First-principles data

Formula & Space group & Case & Theory & Remark & Result \\
\hline
Si(110), with one H on each top Si atom & - & etch step (*Si)(*SiH)Si(OH)2 + H2O(g) + NH3(g) → (*SiH)Si(OH)3 + *SiH + NH3(g) (H2O breaking the Si-Si back bond, with NH3 as the proton's relay; once the site has reacted with 1 H2O), 1.25 nm² cell & r²SCAN+rVV10 & the saddle covers only part of the step & ΔZPE‡ (relative to the adsorbed state) -0.01 eV; zero-point vibrational energy (ZPVE) contribution to the transition state energy relative to isolated reactants 0.15 eV \\
SiC & F-43m & P on C's site at the Si core of the 90° Shockley partial, Burgers vector 1/6⟨112⟩, line along ⟨110⟩, glide plane (111), core structure: glide set, with the double-period reconstruction, one defect per 12.3 Å of line & HSE06 on r²SCAN geometries & the same calculation in r2SCAN missed its lab check in Si & segregation energy to the dislocation for charge state +1, sign chosen so that positive means attraction 1.58 eV \\